Simulation summary

## a perfect crystal of hcp Ru, pulled normal to (10-13) at 0 K with the lateral lattice held and no shear, in its smallest cell, which allows no slip
RPBE results
remark: not checked against measurements
ideal tensile strength (ITS, max. normal stress): 35.4 GPa

## perfect-crystal NiAl (CsCl structure type), 0 K tension perpendicular to (112), fixed in-plane lattice, zero shear, smallest oriented cell, no slip possible
DFT (PBEsol) results
remark: not checked against measurements
ideal tensile strength (ITS, max. normal stress): 28.0 GPa

## VAl3 (I4/mmm), D022 structure, in tension along [001], other stresses relaxed
DFT (PBEsol) results
remark: the same calculation in r2SCAN missed its lab check; in r2SCAN an instability sets in before the peak
tensile σ_ideal (first true-stress peak): 31.0 GPa

## GaN (F-43m), tensile loading in the [110] direction, uniaxial stress state
HSE06 on r²SCAN geometries results
remark: the same calculation in r2SCAN missed its lab check
ideal strength in tension, estimated at the strain where the r2SCAN stress peaks: 35.8 GPa